B3-type GaN with cation-site occupancies of 25% Ca and 25% Ti, stress-free, one quasi-random Ga24Ca12Ti12N48 cell
functional: DFT (r2SCAN)
remark: not checked against measurements
ΔE vs. wurtzite (B4): 113.8 meV per formula unit

rocksalt-structured AlN with 12.5% of its cation sites taken by Zn and 12.5% by Ti, stress-free, one quasi-random Al36Zn6Ti6N48 cell
functional: HSE06 on r2SCAN+rVV10 geometries
remark: the same calculation in r2SCAN+rVV10 missed its lab check
ΔE vs. wurtzite (B4): 250.8 meV per formula unit

B3-type AlN with cation-site occupancies of 16.7% Zn and 16.7% Si, stress-free, one quasi-random Al32Zn8Si8N48 cell
functional: DFT-LDA
remark: not checked against measurements
ΔE vs. wurtzite (B4): -4.4 meV per formula unit

Zn0.67Mg0.33O:Na (rock salt, 4.17 cation% Na, 2.08% of O sites vacant for charge compensation), stress-free, one quasi-random Zn30Mg16Na2O47 cell
functional: DFT (r2SCAN)
remark: the same calculation in r2SCAN+rVV10 missed its lab check
ΔE vs. wurtzite (B4): 28.7 meV per formula unit